DFT results

* orthorhombic Ta4NbW3Ir2 (Amm2): MACE-MPA-0 (machine-learned potential) (remark: doubtful: the cell and its end members may not have kept one structure) energy of mixing from Ta2W2Ir and Ta2Nb2Ir in the I4/mmm structure -13.20 meV/atom